First-principles data

1. Y$_2$B$_4$C [Immm]: r²SCAN Y-site V$_{zz}$ 4.94 ×10²¹ V/m², Y quadrupolar asymmetry parameter η$_Q$ 0.93, C-site V$_{zz}$ -1.94 ×10²¹ V/m², C quadrupolar asymmetry parameter η$_Q$ 0.83
2. Rb$_2$IrH$_7$ [C2/c]: r²SCAN Rb-site V$_{zz}$ 3.16 ×10²¹ V/m², Rb quadrupolar asymmetry parameter η$_Q$ 0.28, magnitude of C$_Q$(Rb) 10.2 MHz, frequency of the uppermost Rb NQR line 5.16 MHz
3. Cu2CoO4 [Fd-3m]: r2SCAN+U Cu-site V$_{zz}$ -0.68 ×10²¹ V/m², Cu quadrupolar asymmetry parameter η$_Q$ 0.00, magnitude of C$_Q$(Cu) 3.63 MHz, frequency of the uppermost Cu NQR line 1.82 MHz, Co-site V$_{zz}$ 0.00 ×10²¹ V/m², O-site V$_{zz}$ 1.91 ×10²¹ V/m²
4. Ag$_6$Te$_2$Se [C2/c]: r2SCAN+rVV10 Te-site V$_{zz}$ 8.04 ×10²¹ V/m², Te quadrupolar asymmetry parameter η$_Q$ 0.49, Se-site V$_{zz}$ 12.4 ×10²¹ V/m², Se quadrupolar asymmetry parameter η$_Q$ 0.12
5. C$_9$H$_5$ClFNO$_2$S [P2$_1$/c]: r2SCAN+rVV10 F-site V$_{zz}$ 28.0 ×10²¹ V/m², F quadrupolar asymmetry parameter η$_Q$ 0.17
6. K$_3$NpO$_2$F$_5$ [I4$_1$/a]: r2SCAN+U O-site V$_{zz}$ 3.38 ×10²¹ V/m², O quadrupolar asymmetry parameter η$_Q$ 0.18, magnitude of C$_Q$(O) 2.09 MHz, frequency of the uppermost O NQR line 0.624 MHz
7. La$_2$AsSe [I4$_1$/amd]: r2SCAN+rVV10 La-site V$_{zz}$ -5.62 ×10²¹ V/m², La quadrupolar asymmetry parameter η$_Q$ 0.80, magnitude of C$_Q$(La) 28.0 MHz, frequency of the uppermost La NQR line 5.59 MHz, As-site V$_{zz}$ -1.70 ×10²¹ V/m², As quadrupolar asymmetry parameter η$_Q$ 0.00
8. FeNi5 [C2/m]: r²SCAN Fe-site V$_{zz}$ 1.38 ×10²¹ V/m², Fe quadrupolar asymmetry parameter η$_Q$ 0.17
9. La$_3$Mg$_3$PdIn$_2$ [P$\bar{6}$2m]: r²SCAN La-site V$_{zz}$ 9.06 ×10²¹ V/m², La quadrupolar asymmetry parameter η$_Q$ 0.14, magnitude of C$_Q$(La) 45.2 MHz, frequency of the uppermost La NQR line 9.66 MHz, Mg-site V$_{zz}$ 0.28 ×10²¹ V/m², Mg quadrupolar asymmetry parameter η$_Q$ 0.24
10. BaY$_2$ZnS$_5$ [I4/mcm]: r²SCAN Ba-site V$_{zz}$ -5.03 ×10²¹ V/m², Ba quadrupolar asymmetry parameter η$_Q$ 0.00, magnitude of C$_Q$(Ba) 28.7 MHz, frequency of the uppermost Ba NQR line 14.3 MHz, Y-site V$_{zz}$ 1.48 ×10²¹ V/m², Y quadrupolar asymmetry parameter η$_Q$ 0.89
11. Ta2Nb3In [P4/mmm]: r²SCAN Ta-site V$_{zz}$ 5.08 ×10²¹ V/m², Ta quadrupolar asymmetry parameter η$_Q$ 0.00, magnitude of C$_Q$(Ta) 389 MHz, frequency of the uppermost Ta NQR line 83.4 MHz, In-site V$_{zz}$ -3.82 ×10²¹ V/m², In quadrupolar asymmetry parameter η$_Q$ 0.00
12. Ca$_2$Rh$_3$PdGa$_4$ [P$\bar{4}$m2]: r²SCAN Ca-site V$_{zz}$ 0.60 ×10²¹ V/m², Ca quadrupolar asymmetry parameter η$_Q$ 0.63, magnitude of C$_Q$(Ca) 0.592 MHz, frequency of the uppermost Ca NQR line 0.122 MHz, Pd-site V$_{zz}$ 9.69 ×10²¹ V/m², Pd quadrupolar asymmetry parameter η$_Q$ 0.00
13. EuYAl$_6$(BO$_3$)$_8$ [C2]: r²SCAN Y-site V$_{zz}$ -5.48 ×10²¹ V/m², Y quadrupolar asymmetry parameter η$_Q$ 0.05
14. LiPbBiBr$_6$ [P$\bar{3}$1c]: r2SCAN+rVV10 Bi-site V$_{zz}$ 1.87 ×10²¹ V/m², Bi quadrupolar asymmetry parameter η$_Q$ 0.00, magnitude of C$_Q$(Bi) 19.1 MHz, frequency of the uppermost Bi NQR line 3.18 MHz, Br-site V$_{zz}$ 22.2 ×10²¹ V/m², Br quadrupolar asymmetry parameter η$_Q$ 0.76
15. Tl$_2$Te$_3$ [C2/c]: r2SCAN+rVV10 Tl-site V$_{zz}$ -7.87 ×10²¹ V/m², Tl quadrupolar asymmetry parameter η$_Q$ 0.78
16. YMg$_4$Ga$_2$ [P4$_2$/mnm]: r²SCAN Ga-site V$_{zz}$ 3.89 ×10²¹ V/m², Ga quadrupolar asymmetry parameter η$_Q$ 0.67, magnitude of C$_Q$(Ga) 16.1 MHz, frequency of the uppermost Ga NQR line 8.62 MHz
17. TiNiIrGa [I$\bar{4}$m2]: r²SCAN Ti-site V$_{zz}$ -0.97 ×10²¹ V/m², Ti quadrupolar asymmetry parameter η$_Q$ 0.00, magnitude of C$_Q$(Ti) 5.82 MHz, frequency of the uppermost Ti NQR line 1.25 MHz, Ni-site V$_{zz}$ -4.57 ×10²¹ V/m², Ni quadrupolar asymmetry parameter η$_Q$ 0.00
18. Cs$_2$AgCdCl$_5$ [Cmc2$_1$]: r2SCAN+rVV10 Ag-site V$_{zz}$ 11.0 ×10²¹ V/m², Ag quadrupolar asymmetry parameter η$_Q$ 0.64, Cd-site V$_{zz}$ -6.62 ×10²¹ V/m², Cd quadrupolar asymmetry parameter η$_Q$ 0.87
19. In$_{10}$SnS$_{14}$ [Pm]: r²SCAN Sn-site V$_{zz}$ -6.06 ×10²¹ V/m², Sn quadrupolar asymmetry parameter η$_Q$ 0.52
20. Rb$_2$KAsF$_6$ [Fm$\bar{3}$m]: r²SCAN Rb-site V$_{zz}$ 0.00 ×10²¹ V/m², K-site V$_{zz}$ 0.00 ×10²¹ V/m², As-site V$_{zz}$ 0.00 ×10²¹ V/m², F-site V$_{zz}$ 6.28 ×10²¹ V/m², F quadrupolar asymmetry parameter η$_Q$ 0.00
21. Au$_3$Bi$_2$Sb [Cmcm]: r2SCAN+rVV10 Bi-site V$_{zz}$ 5.85 ×10²¹ V/m², Bi quadrupolar asymmetry parameter η$_Q$ 0.77, magnitude of C$_Q$(Bi) 59.7 MHz, frequency of the uppermost Bi NQR line 9.46 MHz, Sb-site V$_{zz}$ -4.03 ×10²¹ V/m², Sb quadrupolar asymmetry parameter η$_Q$ 0.38
22. Zr$_3$Ir$_4$ [R$\bar{3}$]: r²SCAN Zr-site V$_{zz}$ -5.07 ×10²¹ V/m², Zr quadrupolar asymmetry parameter η$_Q$ 0.61, magnitude of C$_Q$(Zr) 21.6 MHz, frequency of the uppermost Zr NQR line 6.09 MHz
23. BaEu$_2$PdO$_5$ [P4/mbm]: r²SCAN Ba-site V$_{zz}$ -5.81 ×10²¹ V/m², Ba quadrupolar asymmetry parameter η$_Q$ 0.24, magnitude of C$_Q$(Ba) 33.2 MHz, frequency of the uppermost Ba NQR line 16.8 MHz
24. La$_6$Co$_{13}$Pb [I4/mcm]: r²SCAN Pb-site V$_{zz}$ -2.34 ×10²¹ V/m², Pb quadrupolar asymmetry parameter η$_Q$ 0.00
25. Cs$_2$CrRhS$_4$ [C2/c]: r2SCAN+rVV10 Cs-site V$_{zz}$ 5.37 ×10²¹ V/m², Cs quadrupolar asymmetry parameter η$_Q$ 0.43, magnitude of C$_Q$(Cs) 0.445 MHz, frequency of the uppermost Cs NQR line 0.094 MHz, Cr-site V$_{zz}$ 5.51 ×10²¹ V/m², Cr quadrupolar asymmetry parameter η$_Q$ 0.69
26. Na$_2$BiSbS$_4$ [P2/m]: r²SCAN Bi-site V$_{zz}$ 3.65 ×10²¹ V/m², Bi quadrupolar asymmetry parameter η$_Q$ 0.10, magnitude of C$_Q$(Bi) 37.2 MHz, frequency of the uppermost Bi NQR line 6.19 MHz, Sb-site V$_{zz}$ 1.49 ×10²¹ V/m², Sb quadrupolar asymmetry parameter η$_Q$ 0.21
27. LaY$_2$ZrO [P4/mmm]: r²SCAN Zr-site V$_{zz}$ -9.00 ×10²¹ V/m², Zr quadrupolar asymmetry parameter η$_Q$ 0.00, magnitude of C$_Q$(Zr) 38.3 MHz, frequency of the uppermost Zr NQR line 11.5 MHz, O-site V$_{zz}$ 0.78 ×10²¹ V/m², O quadrupolar asymmetry parameter η$_Q$ 0.00
28. Sc$_2$MnPdC [P4/mmm]: r²SCAN C-site V$_{zz}$ -0.59 ×10²¹ V/m², C quadrupolar asymmetry parameter η$_Q$ 0.23
29. MgRhAu$_2$ [I4/mmm]: r²SCAN Mg-site V$_{zz}$ 0.55 ×10²¹ V/m², Mg quadrupolar asymmetry parameter η$_Q$ 0.00, magnitude of C$_Q$(Mg) 2.67 MHz, frequency of the uppermost Mg NQR line 0.800 MHz, Rh-site V$_{zz}$ -3.67 ×10²¹ V/m², Rh quadrupolar asymmetry parameter η$_Q$ 0.00
30. Pb$_2$GaAlS$_5$ [Cmc2$_1$]: r²SCAN Ga-site V$_{zz}$ -4.70 ×10²¹ V/m², Ga quadrupolar asymmetry parameter η$_Q$ 0.41, magnitude of C$_Q$(Ga) 19.4 MHz, frequency of the uppermost Ga NQR line 9.99 MHz, Al-site V$_{zz}$ 0.36 ×10²¹ V/m², Al quadrupolar asymmetry parameter η$_Q$ 0.47
31. Sr$_2$Ag$_4$InGe$_3$ [P$\bar{4}$m2]: r²SCAN Sr-site V$_{zz}$ 2.38 ×10²¹ V/m², Sr quadrupolar asymmetry parameter η$_Q$ 0.51, magnitude of C$_Q$(Sr) 17.6 MHz, frequency of the uppermost Sr NQR line 2.86 MHz, In-site V$_{zz}$ -9.21 ×10²¹ V/m², In quadrupolar asymmetry parameter η$_Q$ 0.00
32. TmCo4B4 [P42/nmc]: r²SCAN Co-site V$_{zz}$ -1.89 ×10²¹ V/m², Co quadrupolar asymmetry parameter η$_Q$ 0.33, magnitude of C$_Q$(Co) 19.2 MHz, frequency of the uppermost Co NQR line 4.07 MHz, B-site V$_{zz}$ -0.56 ×10²¹ V/m², B quadrupolar asymmetry parameter η$_Q$ 0.46